Simulation summary

At the PBE0-D3(BJ)/SMD//B3LYP-D4 with no outer waters and a literature proton hydration energy level, the solution-phase equilibrium [YF2(H2O)6]⁺ ⇄ [YF2(OH)(H2O)4] + H⁺ + H2O (solvent: water) (remark: the same calculation in ωB97M-V/SMD missed its lab check; the method's mean absolute error on like measurements is 4.1 log units) shows an acidity constant pK_a at 25 °C of 11.6.
According to r2SCAN+rVV10//rev-vdW-DF2, the reaction Ru(PhEt)(chd)* → Ru(PhEt)* + chd* on Ru(0001) precovered with 5.0 H per nm² (1.59 nm² cell, PhEt: ethylbenzene, chd: 1,3-cyclohexadiene) (remark: the same calculation in rev-vdW-DF2 missed its lab check on clean surfaces' barriers; the search may have missed a lower arrangement of the layer; no saddle, and the path may rise further) has an energy barrier of the proposed pathway from the adsorbed reactant of 3.14 eV and a barrier along the proposed path, relative to the gas-phase reactant of 0.83 eV.
According to ωB97X-D3(BJ), the product complex of the gas-phase protolysis Rh(cod)Cp + HI → Rh(cod)I + CpH (singlet; cod: 1,5-cyclooctadiene) has a distance between the H and C atoms that become bonded in the reaction of 1.09 Å and a MBO of the H–C bond that forms in the reaction of 0.95.
At the HSE06 hybrid DFT level, Sr replacing W (Sr_{W}) in 2H-tungsten diselenide in #194 (remark: not converged with the cell's size) shows a ZPL energy for hole capture by the -2 charge state of 1.08 eV, a relaxation energy E_rel (hole capture, initial charge -2) of 0.03 eV, a peak emission energy E_em for hole capture at charge -2 (if radiative) of 1.05 eV and a PL FWHM (300 K, hole capture, initial charge -2) of 0.09 eV.
At the HSE06 on r2SCAN geometries level, an In atom (neighbours O at 2.09, 2.12, 2.16, 2.24 and 2.27 Å; nearest metal Ga at 2.87 Å; 3.78 Å from the defect) at an O vacancy (charge +1; the missing O was bonded to 2 Ga and 1 Zn; nearest metals Ga at 1.7 Å, Ga at 1.7 Å, Zn at 2.0 Å, Zn at 3.1 Å and Zn at 3.5 Å) in amorphous In-Ga-Zn oxide (In:Ga:Zn = 1:3:6) (remark: not checked against measurements; a learned potential made the glass; this method's Ga and In couplings were 30 to 70% too small in two measured radicals; the isotropic part lacks core polarization; this form is never the stable one in HSE06) shows a ¹¹⁵In Fermi contact hyperfine coupling of 122 MHz, a principal hyperfine parameter A_ii of ¹¹⁵In (smallest in magnitude) of 120 MHz, a ¹¹⁵In A-tensor principal value (middle by absolute value) of 120 MHz and a largest-magnitude principal value of the ¹¹⁵In hyperfine tensor of 128 MHz.
According to r2SCAN+rVV10, bis(cyclopentadienyl)dimethylhafnium adsorbed on a full inhibitor layer of butylphosphonic acid (bound by BuPO3H2 → PC4H10O3* + ½ H2; 5.4 per nm²) on W(110) (clean surface) (1.48 nm² cell) (remark: not checked against measurements) has a non-dissociative adsorption energy (negative if bound) of -0.61 eV.
According to RPBE, diffusion of the interstitial C in bulk CsCl-type RuAl (remark: not checked against measurements) has an activation energy for migration of 1.55 eV.
According to r2SCAN + T-matrix and Boltzmann transport, Ge on C's site in C in Fd-3m (neutral, 1e20 defects/cm³) (remark: this method missed its lab check) has a reduction in lattice thermal conductivity at 300 K of 75 % and an increase in inverse thermal conductivity at 300 K of 1.3 m K/kW.
According to r2SCAN ΔSCF on r2SCAN+rVV10 geometries, a Cl atom (bonded to Ta, and to Zn of the surface) of intact adsorbed TaCl5 on bare amorphous InGaZnO4 substrate (coverage 0.86 per nm²) (remark: its lab check passed, but had no case like this; one small patch, and a learned potential made the glass; partly dissociated, with a bond stretched by over 18%; a bond of the surface opens) has a Cl 2p3/2 core-electron binding energy (CEBE) from the adsorbate-free substrate's vacuum level on a scale anchored to one measured line of 205.02 eV.
At the DFT-LDA level, polar o-HfO2 co-doped on the cation sublattice with Lu (6.25%) and Nb (6.25%) (stress-free, one quasi-random Hf28Lu2Nb2O64 cell) (remark: not checked against measurements) shows a unit-cell edge length a of 5.184 Å, a b-axis lattice constant of 4.981 Å and a lattice parameter c of 5.002 Å.
At the ωB97M-V//r2SCAN+rVV10 level, the reaction [CH2O3S]H* + RuO4 → [CH2O3S]ORuO2(OH)* at a full inhibitor layer of methanesulfonic acid (bound by MeSO3H + OH* → CH3SO3* + H2O; 3.4 per nm²), less one molecule per cell, on a-SiO2 with a surface OH coverage of 4.1 per nm² (1.45 nm² cell) (remark: not checked against measurements; an unconfirmed saddle; one patch of a glass that a learned potential made; the slab has a lower form) shows a TS energy relative to separated reactants of 0.92 eV and a reaction barrier from the adsorbed state of 1.51 eV.
According to LC-ωPBE-D3(BJ)/SMD//B3LYP-D4 with no outer waters, the binding of Cl⁻ to [RhCl(H2O)5]²⁺ in aqueous solution to form [RhCl2(H2O)4]⁺ and H2O (remark: the same calculation in ωB97M-V/SMD missed its lab check; the method's mean absolute error on like measurements is 8.8 log units) has a base-10 logarithm of the binding constant K at 25 °C of 13.9.